DFT results

a ferroelectric o-phase (Pca21) ZrO2 (001) layer between two grounded Mo (110) contacts (8 cation planes thick, bcc Mo strained to fit the film, abrupt single-domain model, polarization counted from cubic fluorite, with 1/2 O added and 1/2 H added for each outermost cation at its top interface, polarized toward the top interface, at the interface that the polarization points toward) was studied in r2SCAN+rVV10 (remark: not checked against measurements), where its areal number density of film H to electrode Mo contacts equals 7.5 per nm², its minimum H(film)–Mo(electrode) interatomic distance d_min equals 1.75 angstrom, its mean separation of film H and electrode Mo atoms in contact across the interface equals 1.87 angstrom, its areal number density of film O to electrode Mo contacts equals 20.0 per nm², its minimum O(film)–Mo(electrode) interatomic distance d_min equals 2.09 angstrom and its mean separation of film O and electrode Mo atoms in contact across the interface equals 2.21 angstrom.